Computed values

* PuS (plutonium monosulfide) (No. 166): r²SCAN reflectance at 450 nm 28 %, reflectance at 550 nm 47 %, reflectance at 633 nm 58 %, reflectance at 650 nm 57 %
* Cu10S13Te4 (No. 8): HSE06 computed minimum direct band gap 1.55 eV, computed band-gap energy (incl. SOC) 1.23 eV, computed spin-orbit-corrected direct band-gap energy 1.51 eV
* AcCmV2O8 (No. 119): r²SCAN in-plane (ab) hole effective mass 6.9 m0, c-axis hole effective mass 4.1 m0
* Cr4NbW (No. 216): r²SCAN zz component of the Nb electric-field-gradient tensor in its principal axis system 0.00 ×10²¹ V/m², zz component of the W electric-field-gradient tensor in its principal axis system 0.00 ×10²¹ V/m², zz component of the Cr electric-field-gradient tensor in its principal axis system -2.13 ×10²¹ V/m², quadrupole asymmetry parameter for chromium 0.00, abs(C_Q) for Cr 7.73 MHz, highest ν_NQR(Cr) 3.86 MHz